DFT results

r²SCAN predicts that NiCuAu (Cmcm) has an ε1 at 633 nm of -7.9 and an imaginary permittivity ε″ at 633 nm of 19.
r²SCAN predicts that Pt6Sr2BSb (R-3m, No. 166) has an ε1 at 633 nm of -6.8 and an imaginary permittivity ε″ at 633 nm of 18.
r²SCAN gives LaRuRhB2 (F222) an ε1 at 633 nm of 13 and an imaginary permittivity ε″ at 633 nm of 17.
r²SCAN gives Ca2Ni7AlP3 (I-4m2) an ε1 at 633 nm of -4.7 and an imaginary permittivity ε″ at 633 nm of 15.
r²SCAN gives HfTiRu (Amm2) an ε1 at 633 nm of 2.9 and an imaginary permittivity ε″ at 633 nm of 29.
r²SCAN predicts that GaMgCa4 (C2/c, No. 15) has an ε1 at 633 nm of -8.9 and an imaginary permittivity ε″ at 633 nm of 7.0.
r²SCAN gives Zn5Au5La2 (Pmmm, No. 47) an ε1 at 633 nm of -11 and an imaginary permittivity ε″ at 633 nm of 16.
r²SCAN gives cubic Laves phase Os2U an ε1 at 633 nm of -6.8 and an imaginary permittivity ε″ at 633 nm of 30.